Calculated properties

compound  space group  method  frequency of ²⁰⁹Bi's highest NQR line [MHz]
BiGaBr4  C2/m  r²SCAN+D4  238.0
BiGaCl4  Cm  r2SCAN  184.2
BiCH3Cl2  Cm  r2SCAN  312.8
RbK4Bi2  R-3m  r²SCAN+rVV10  169.52